First-principles data

Crystal  Symmetry  System  Theory  Remark  Result
Ru(0001) with one hcp-bound O atom per four top-layer Ru atoms (2×2 periodicity)  -  O atom (bonded to C, and to Ru of the surface) of intact adsorbed MeCHO, at a coverage of 0.99/nm²  RPBE ΔSCF on r2SCAN+rVV10 geometries  not checked against measurements  core-level O 1s binding-energy shift (relative to O bonded to C in gaseous MeCHO, after adding the adsorbate-free surface's work function) -1.43 eV
single N-for-O substitution in amorphous-phase InGaZnO₄  -  oxygen site, original nearest neighbors: Ga 1.84 Å, Zn 1.96 Å, In 2.19 Å  DFT-HSE06  a learned potential made the glass; not checked against measurements, and a related check on crystals missed; a single hole may be bound too weakly; one site in one model; includes a lasting rearrangement of the glass  (0/+) defect level below the bottom of the conduction band 1.23 eV; (-/0) defect level below the bottom of the conduction band 0.42 eV; (0/+) defect level above the top of the valence band 1.35 eV; (-/0) defect level above the top of the valence band 2.16 eV
isolated slab with 8 metal-atom layers built from bulk ferroelectric Pca21 HfO₂ in the (101) orientation  -  polar c axis, 1 O replaced by N on the positive surface and 1 by F on the negative surface per 36 Å² cell  r2SCAN+rVV10  not checked against measurements  cation layer 1–2 spacing (numbering from the +P face) 1.686 angstrom; cation layer 2–3 spacing (numbering from the +P face) 1.811 angstrom; cation layer 3–4 spacing (numbering from the +P face) 1.840 angstrom; cation layer 4–5 spacing (numbering from the +P face) 1.820 angstrom; cation layer 5–6 spacing (numbering from the +P face) 1.782 angstrom; cation layer 6–7 spacing (numbering from the +P face) 1.918 angstrom
reaction intermediate of SiF₄ + Al(CH₃)₂Cl → SiClF₃ + Al(CH₃)₂F (ligand exchange, gas phase)  -  singlet, both breaking and forming bonds present  ωB97X-D3(BJ)  -  S − ΣS(free reactants) at 298 K, 1 bar -160.5 J/(mol K); sum of Hirshfeld charges on the atoms of the first reactant -0.20 e
a-InGaO (In:Ga = 3:1)  -  O atom (neighbours Ga at 1.80 Å (which has 4 O), In at 2.16 Å (6 O), In at 2.18 Å (5 O); 2.98 Å from the defect) at an O vacancy (charge +2; the missing O was bonded to 2 In and 1 Ga; nearest metals In at 2.5 Å, In at 2.6 Å, Ga at 2.9 Å, Ga at 3.1 Å and In at 3.5 Å)  r2SCAN with a full core hole  such values missed their lab check; a learned potential made the glass  O K-edge XANES onset shift (same atom, with defect minus without) -0.23 eV; E_centroid(with defect) − E_centroid(without defect) for the same atom's O K-edge absorption 0.09 eV
a-GaZnO (Ga:Zn = 1:5)  -  O atom (bonded to 1 Ga and 3 Zn; 3.48 Å from the defect) at an O vacancy holding two H (charge +2; as one H on metal and a hydroxyl; the missing O was bonded to 2 Ga and 1 Zn; nearest metals Ga at 1.4 Å, Zn at 1.9 Å, Ga at 2.3 Å, Zn at 3.6 Å and Zn at 3.6 Å)  LAK on r2SCAN geometries  such values missed their lab check; a learned potential made the glass; includes a lasting rearrangement of the glass  C_Q (e²qQ/h) of ¹⁷O -3.34 MHz
hydrogen-terminated silicon (111) surface with a single hydrogen atom on every outermost silicon atom  -  ordered monolayer of the alkyne C8H6 (Si-H* + R-C≡CH → Si-CH=CHR*, R = phenyl), surface density 3.91 molecules per nm², 2 in each cell  r2SCAN+rVV10 on rev-vdW-DF2 geometries  not checked against measurements  average reaction energy per adsorbate (uncoated surface and gas as reference, negative = favourable) -2.58 eV
surface reaction CH₂C(O)CHC(CH₂)O(ads) + O(ads) → CH₂C(O)CHC(CH)O(ads) + OH(ads) on Mo(111)  -  -  optB88-vdW//rev-vdW-DF2  the same calculation in rev-vdW-DF2 missed its lab check  E_act vs. separately adsorbed reactants 1.42 eV
bare cubic TaN(100), distorted  -  surface N atom (bonded to 5 Ta, and to Mo of the adsorbate; 0.5 Å below the adsorbate-free surface's top heavy atom) beside reacted MoF6 (split into F5Mo (on N and Ta) and F (on Ta)), coverage 0.65 per nm²  r2SCAN+rVV10  the thin slab distorts; the surface is metastable, as it has a lower form; other products may be lower  shortest N-Ta bond distance 2.11 angstrom; longest N–Ta bond 2.28 angstrom; distance from surface N to the bonded Mo atom of the adsorbate 2.27 angstrom
NiB  Cmcm  r2SCAN structure, axes a < c < b  LAK + Boltzmann transport with a constant mean free path  the same calculation in r2SCAN missed its lab check  apparent charge-carrier density from the modulus of the mean Hall constant at 295 K 4.17 ×10²² cm⁻³; Hall-effect mobility at 295 K per nm of carrier mean free path 1.37 cm²/Vs
hydroxylated (101̄0)-oriented wurtzite ZnO surface with 3.0 × 10¹⁴ terminal OH, 3.0 × 10¹⁴ bridging OH and 3.0 × 10¹⁴ H₂O per cm²  -  band of the torsion of OH bonded to Zn (4 modes per cell), computational cell 1.3 nm² in area  r2SCAN+rVV10  not checked against measurements  infrared band strength per cell for out-of-plane polarisation 12 km/mol
monoclinic (P21/c) ZrO2 with Ga on 12.5% of the cation sites and compensating vacancies on 3.12% of the O sites  -  clamped to the polar phase's (001) plane at -2% biaxial strain, in its own lowest orientation, one quasi-random Zr28Ga4O62 cell  DFT (LDA)  not checked against measurements  calculated energy band gap (counting any defect levels) 3.7 eV
aqueous-phase Si–O bond scission in the SiO₂ cluster model Si(OSiH₃)₃-OH by HF in the presence of HCl  -  reactants plus 3 explicit H2O, preformed etchant complex conc. 1 M, associative mechanism  r2SCAN-D4/SMD//B3LYP-D4  this method missed its lab check; the change with temperature is unreliable  log10(k_Eyring/s⁻¹) per bond at 80 °C with 1 mol/L pre-associated etchant 1.9
the reaction CH3C(O)O* → CH2C(O)O* + H* on Cu(111)  -  -  harmonic transition-state theory on rev-vdW-DF2  this method missed its lab check on barriers  log10(k1/s⁻¹), forward step, T = 200 °C -6.0; log10(k1/s⁻¹), forward step, T = 300 °C -2.9; log10(k1/s⁻¹), forward step, T = 400 °C -0.6; log10 of the backward rate constant in site⁻¹ s⁻¹ at 300 °C and unit coverages 7.5
the gas-phase dissociative ionization e⁻ + SnF2(NH2)2 → SnF(NH2)2⁺ + F + 2 e⁻  -  -  ωB97M-V//ωB97X-D3(BJ)  not checked against measurements  thermochemical reaction threshold ΔE(0 K) 12.44 eV
amorphous Si₃N₄, surface groups: 4.3 NH₂/nm² + 4.3 NH/nm²  -  reaction [C2H3O2]* + Hf(NO3)4 → NO3* + [C2H3O2]Hf(NO3)3 at a full inhibitor layer of acetic acid (bound by AcOH + NH2* → C2H3O2* + NH3; 4.3 per nm²), supercell area 1.16 nm², p_gas = 10 Pa  transition-state theory on optB88-vdW//r2SCAN+rVV10  not checked against measurements; from a constrained structure, not a true saddle; its edge-sharing tetrahedra may be unusually reactive; one patch of a glass that a learned potential made; the slab has a lower form; with estimated vibrations  log10(k/s⁻¹) from the adsorbed state at 250 °C -12.9
interstitial H in amorphous In-Zn oxide (In:Zn = 1:3)  -  153-atom sample no. 2  DFT-r2SCAN  a learned potential made the glass; not checked against measurements  average site energy over all O sites, referenced to the lowest-energy configuration found, q = +1 1.00 eV; site-to-site energy standard deviation over all O sites, charge +1 0.39 eV
gaseous TiCl(OMe)⁻  -  doublet, anion of: chloro(methoxo)titanium  PBE0-D3(BJ)//ωB97X-D3(BJ)  -  relative electronic energy of the quartet state (doublet = 0) 0.15 eV
Cl₂ (one molecule) on hexagonal bilayer SiO₂ (free-standing, no defects)  -  -  r2SCAN+rVV10  r2SCAN+rVV10 missed its lab check on the few such cases measured  energy at the translocation transition state relative to the isolated gas species and membrane 1.50 eV; adsorption energy at the physisorption minimum (negative for binding) -0.227 eV; adsorption energy in the well inside the pore (vs. free gas, negative if bound) 0.86 eV; Ea for membrane permeation (from the physisorbed state) 1.73 eV; activation energy Ea from the in-pore minimum to the highest point of the crossing path 0.64 eV
bare CoSi2(111), ending in a Si-Co-Si trilayer  -  surface Si atom (bonded to 3 Co and 2 Si, and to O of the adsorbate; level with the adsorbate-free surface's top heavy atom; one of 2 alike) beside intact adsorbed SO2, coverage 0.91 per nm²  r2SCAN+rVV10  -  shortest Si-Co bond distance 2.26 angstrom; longest Si–Co bond 2.33 angstrom; shortest Si–Si bond length 2.56 angstrom; longest Si-Si bond distance 2.59 angstrom; distance from surface Si to the bonded O atom of the adsorbate 1.75 angstrom
SiHI(ads) → SiH(ads) + I(ads) on Si-terminated TaSi₂(101̄2)  -  -  harmonic transition-state theory on RPBE//rev-vdW-DF2  the surface itself rearranges  log10 of the backward rate constant in site⁻¹ s⁻¹ at 300 °C and unit coverages 5.1
thulium-doped HfO₂ in the polar Pca2_1 phase, Tm on 12.5% of cation sites with compensating V_O on 3.12% of O sites  -  fully relaxed Hf₂₈Tm₄O₆₂ supercell, one special quasi-random structure  DFT (LDA)  not checked against measurements  mean high-frequency relative permittivity 5.01
amorphous-phase Ta₄₅Si₃₀N₂₅  -  melt-quench model, fixed atomic positions  PBEsol + Kubo-Greenwood  the same calculation in r2SCAN missed its lab check on glasses; a learned potential made the glass  ρ_res 216 uOhm cm
the aqueous cleavage of the Si-C bond of SiF3-CH3 (a cluster model of a low-k organosilicate) by HF2⁻  -  no further explicit waters, etchant at 1 mol/L, associative path  ωB97M-V/SMD//B3LYP-D4  this method missed its lab check; with so few waters the separated reactants lie too high, so the etchant seems too reactive  complexation free energy at 25 °C (reactant complex minus separated reactants) 27.2 kJ/mol; Gibbs free energy of the intermediate (adduct) relative to the separated reactants at 25 °C -10.0 kJ/mol; Gibbs energy of the second transition state relative to the separated reactants (Si-F forms, Si-C breaks and H transfer, 25 °C) 104.1 kJ/mol; free energy of the product complex with respect to the isolated reactants at 25 °C -132.6 kJ/mol
nickel monoaluminide  Pm3̄m  freestanding 0.72 nm (100) film, conduction along [011] at 300 K, ordered array of 6.1 fluorine adatoms per nm² on the upper face of 5 atomic layers ending in aluminum on both sides  DFT-r2SCAN  not checked against measurements; for the clean film: a slightly lower magnetic state may exist  ballistic conductance normalised by that of the bare film for the same transport direction 0.658
α-In₂Se₃ homobilayer (both tetrahedrally coordinated sides at the interface) switching from AcBbA BcCaB to AcBbA CaAbC by interlayer sliding  -  +2% equibiaxial strain, bottom-up stacking notation, uppercase anions  r2SCAN+rVV10  not checked against measurements; a layer's own planes slip at some shifts, so it may keep its form only by symmetry; a change to the β form may be easier than sliding  E_barrier for interlayer sliding 23.16 meV per unit cell; areal sliding energy barrier 1.585 meV/Å²
a 7-layer stack of MoS2 in AbA BcB CaC AbA BcB CaC AbA stacking  -  sites lettered from the bottom, anions in capitals  DFT (LDA)  not checked against measurements  ⟨φ⟩_2 − ⟨φ⟩_1 (layer averages of the electrostatic potential at the atoms, numbered from the lowest layer) -68.5 mV; ⟨φ⟩_3 − ⟨φ⟩_2 (layer averages of the electrostatic potential at the atoms, numbered from the lowest layer) -83.2 mV; ⟨φ⟩_4 − ⟨φ⟩_3 (layer averages of the electrostatic potential at the atoms, numbered from the lowest layer) -83.1 mV; ⟨φ⟩_5 − ⟨φ⟩_4 (layer averages of the electrostatic potential at the atoms, numbered from the lowest layer) -83.0 mV; ⟨φ⟩_6 − ⟨φ⟩_5 (layer averages of the electrostatic potential at the atoms, numbered from the lowest layer) -83.2 mV; ⟨φ⟩_7 − ⟨φ⟩_6 (layer averages of the electrostatic potential at the atoms, numbered from the lowest layer) -96.4 mV
VO⁻ + NH₂ channel of dissociative attachment to VO(NH₂) in the gas phase  -  -  ωB97M-V//ωB97X-D3(BJ)  not checked against measurements  thermochemical reaction threshold ΔE(0 K) 2.29 eV
zinc-blende aluminium phosphide  -  antimony-for-aluminum substitution (Sb_Al), in the q = +2 charge state  DFT-r2SCAN  -  onsite force constant Φii of the antimony atom along any direction 13.5 eV/Å²
zinc-blende boron phosphide  -  chromium-for-boron substitution (Cr_B), defect conc. 1E20/cm3, q = +1, 2 unpaired e⁻, excl. free-carrier scattering  PBEsol (partly with r2SCAN force constants) + T-matrix and Boltzmann transport  the same calculation in r2SCAN missed its lab check on dopants that give free carriers; leaves out scattering by the defect's spin or reorientation; from a small supercell, whose images affect the defect strongly  ⟨τph-def⁻¹⟩ at 1.5 THz (IFC perturbation only) 0.18 ns⁻¹; ⟨τph-def⁻¹⟩ at 2 THz (IFC perturbation only) 0.61 ns⁻¹; ⟨τph-def⁻¹⟩ at 3 THz (IFC perturbation only) 3.8 ns⁻¹; ⟨τph-def⁻¹⟩ at 4 THz (IFC perturbation only) 22 ns⁻¹; ⟨τph-def⁻¹⟩ at 6 THz (IFC perturbation only) 160 ns⁻¹; ⟨τph-def⁻¹⟩ at 8 THz (IFC perturbation only) 150 ns⁻¹
a-Al₂O₃ with OH coverage of 7.2 nm⁻²  -  Cl atom (no bond to the surface; accepting 3 H bonds from O) of reacted SiMe3Cl (split into C3H9Si (on O) and Cl (with no bond to the surface)), at a coverage of 0.90/nm²  PBEsol ΔSCF on r2SCAN+rVV10 geometries  not checked against measurements; one small patch, and a learned potential made the glass; the surface is metastable, as it has a lower form; other products may be lower  Cl 2p3/2 binding energy minus that of Cl bonded to Si in gaseous SiMe3Cl -2.10 eV
the gas-phase ion-pair formation e⁻ + GaEtCl → GaCl⁻ + C2H5⁺ + e⁻  -  -  PBE0-D3(BJ)//ωB97X-D3(BJ)  not checked against measurements  thermochemical reaction threshold ΔE(0 K) 8.61 eV